Simulation summary

We ran r²SCAN + SOC on KVTeO5 in P21/c, no. 14 and found that its E_g (r2SCAN+SOC) is 3.52 eV.

We ran r²SCAN + SOC on NaVTeO6 in P-31c and found that its E_g (r2SCAN+SOC) is 1.88 eV.

When thallium gold chloride (TlAuCl4) in C2/c, no. 15 is calculated with r²SCAN + SOC, the E_g (r2SCAN+SOC) is 1.68 eV.

We ran r²SCAN + SOC on Sb7O5F11 in C2, no. 5 and found that its E_g (r2SCAN+SOC) is 4.27 eV.

As measured, ZnO (phase not stated) has a band gap of 3.44 eV (direct, extrapolated to 0 K). When zinc oxide (ZnO) in P63mc, no. 186 is calculated with r²SCAN + SOC, the E_g (r2SCAN+SOC) is 1.16 eV.

We ran r²SCAN + SOC on sodium lutetium selenide (NaLuSe2) in R-3m, no. 166 and found that its E_g (r2SCAN+SOC) is 2.10 eV.

We ran r²SCAN + SOC on Cs3SbO3 in P213, no. 198 and found that its E_g (r2SCAN+SOC) is 3.60 eV.

We ran r²SCAN + SOC on Cd5(BO3)3Cl in Cm and found that its E_g (r2SCAN+SOC) is 2.43 eV.